DFT results

crystal & space group & functional & result \\
\hline
monoclinic ordered Bi2SeS1.5Te0.5 & Cm & PBE+D3(BJ) & crystal density 7.318 g cm⁻³; average nearest-neighbor distance 2.850 Å; a-axis length 19.01 Å; lattice parameter b 4.118 Å; c-axis length 7.118 Å; conventional unit cell angle β 97.30 deg \\
orthorhombic ZnGeAsP & I212121 & r2SCAN & crystal density 4.784 g cm⁻³; average nearest-neighbor distance 2.375 Å; a-axis length 5.535 Å; lattice parameter b 5.574 Å; c-axis length 10.98 Å; mean interatomic distance between arsenic and its 4 nearest neighbouring atoms 2.431 Å \\
monoclinic ordered Zn0.5Cd0.5S & Cm & r2SCAN & crystal density 4.501 g cm⁻³; average nearest-neighbor distance 2.385 Å; a-axis length 6.898 Å; lattice parameter b 11.95 Å; c-axis length 6.496 Å; conventional unit cell angle β 90.03 deg \\
monoclinic ordered Si0.25Ge0.75O2 & C2 & PBEsol & crystal density 3.516 g cm⁻³; average nearest-neighbor distance 1.700 Å; a-axis length 7.063 Å; lattice parameter b 7.056 Å; c-axis length 7.087 Å; conventional unit cell angle β 90.03 deg \\
tetragonal HfNbZrTiO8 & I-4 & PBE & crystal density 6.701 g cm⁻³; average nearest-neighbor distance 1.956 Å; a-axis length 5.039 Å; c-axis length 10.51 Å \\
triclinic ordered Zn0.25Cd0.75Ge0.5Si0.5O3 & P1 & r2SCAN & crystal density 6.916 g cm⁻³; average nearest-neighbor distance 1.894 Å; a-axis length 5.097 Å; lattice parameter b 5.132 Å; c-axis length 7.307 Å; mean interatomic distance between zinc and its 4 nearest neighbouring atoms 2.104 Å \\
monoclinic ordered CuInS0.5Te1.5 & C2 & PBE & crystal density 5.613 g cm⁻³; average nearest-neighbor distance 2.493 Å; a-axis length 13.66 Å; lattice parameter b 6.100 Å; c-axis length 6.117 Å; conventional unit cell angle β 116.4 deg \\
rhombohedral ScInGa2O6 & R3 & PBE & crystal density 5.820 g cm⁻³; average nearest-neighbor distance 1.990 Å; a-axis length 5.280 Å; c-axis length 14.01 Å; mean interatomic distance between indium and its 6 nearest neighbouring atoms 2.203 Å; mean interatomic distance between gallium and its 6 nearest neighbouring atoms 2.056 Å \\
rhombohedral PdPt3Se8 & R-3 & PBEsol & crystal density 9.506 g cm⁻³; average nearest-neighbor distance 2.531 Å; a-axis length 8.709 Å; c-axis length 10.56 Å; mean interatomic distance between palladium and its 6 nearest neighbouring atoms 2.553 Å; mean interatomic distance between platinum and its 6 nearest neighbouring atoms 2.531 Å \\
rhombohedral ordered Zn0.5Cd0.5CO3 & R-3 & PBE & crystal density 4.547 g cm⁻³; average nearest-neighbor distance 1.488 Å; a-axis length 4.858 Å; c-axis length 15.96 Å; mean interatomic distance between cadmium and its 6 nearest neighbouring atoms 2.346 Å; mean interatomic distance between zinc and its 6 nearest neighbouring atoms 2.138 Å \\
triclinic BiSbAsPO10 & P1 & PBE & crystal density 4.985 g cm⁻³; average nearest-neighbor distance 1.738 Å; a-axis length 5.442 Å; lattice parameter b 5.660 Å; c-axis length 7.331 Å; mean interatomic distance between arsenic and its 4 nearest neighbouring atoms 1.721 Å \\
orthorhombic ordered ZrGa0.25Al0.75 & Pmmm & PBE & crystal density 5.569 g cm⁻³; average nearest-neighbor distance 2.980 Å; a-axis length 3.053 Å; lattice parameter b 6.086 Å; c-axis length 8.275 Å; mean interatomic distance between zirconium and its 12 nearest neighbouring atoms 3.008 Å \\
triclinic ordered Ta0.5Nb0.5VO4 & P-1 & PBE & crystal density 6.214 g cm⁻³; average nearest-neighbor distance 1.997 Å; a-axis length 4.744 Å; lattice parameter b 5.595 Å; c-axis length 5.611 Å; mean interatomic distance between niobium and its 6 nearest neighbouring atoms 2.003 Å \\
orthorhombic In3SbAs2 & Cmc21 & PBEsol & crystal density 5.646 g cm⁻³; average nearest-neighbor distance 2.668 Å; a-axis length 13.18 Å; lattice parameter b 7.605 Å; c-axis length 7.231 Å; mean interatomic distance between antimony and its 4 nearest neighbouring atoms 2.814 Å \\
orthorhombic AlInGa4As6 & C222 & PBE & crystal density 4.902 g cm⁻³; average nearest-neighbor distance 2.501 Å; a-axis length 5.814 Å; lattice parameter b 17.45 Å; c-axis length 5.813 Å; mean interatomic distance between indium and its 4 nearest neighbouring atoms 2.636 Å \\
Pt2AuGa3 & C2 & PBEsol & crystal density 12.72 g cm⁻³; average nearest-neighbor distance 2.570 Å; a-axis length 6.849 Å; lattice parameter b 6.154 Å; c-axis length 4.937 Å; conventional unit cell angle β 92.76 deg \\